[r2SCAN] Ti3V3Ge2B [P-62m]: max. atomic moment = 0.88 Bohr magnetons, saturation magnetic polarisation J_s = 0.00 T, abs((N_↑ − N_↓)/(N_↑ + N_↓)) at E_F = 0.0 %, ferromagnetic stabilization energy relative to the lowest competing magnetic order = -5 meV per magnetic atom
[r²SCAN+rVV10] RbScO₂ [R3̄m]: net spin moment = 0.00 μ_B/atom
[HSE06] LiTl₂AgTe₂ [P4̄m2]: computed energy band gap = 1.04 eV
[r²SCAN+U] Fe2As2O7 [C2]: average volume per atom = 12.2 Å³ per atom
[PBE] ScNiAs [F4̄3m]: ρ = 5.97 g/cc, decomposition energy ΔE_d (compound minus competing phases) = 33 meV atom⁻¹, cohesive energy = 4.93 eV per atom
[PBE] NaCu3O4 [Pm-3n]: ρ = 5.60 g/cc, decomposition energy ΔE_d (compound minus competing phases) = 26 meV atom⁻¹, cohesive energy = 3.77 eV per atom, D(E_F) = 0.46 per eV per atom
[PBE linear response, mean field] YMn2As2 [P-3m1], transition: Néel: molecular-field Néel point from a linear-response calculation = 735 K
[r²SCAN+rVV10] GaSi₆P [I4̄]: ΔE_f = -0.02 eV per atom